DFT results

crystal & symmetry & case & method & remark & E_seg per Ag atom (bulk → relaxed cleavage surface, negative values weaken cohesion) [eV] & relative change in relaxed cleavage energy compared with the pristine crystal [%] \\
\hline
Mo & Im3̄m, #229 & cleavage fracture on a (100) plane decorated with Ag_Mo substitutional defects, 1 Ag per 4 primitive in-plane unit cells (planar density 2.52 × 10¹⁴ cm⁻²), electrically neutral cell, fracture plane between layers initially 1.58 Å apart & r²SCAN & this method missed its lab check; r2SCAN probably overstates the clean faces' magnetism & -2.83 & -16.8 \\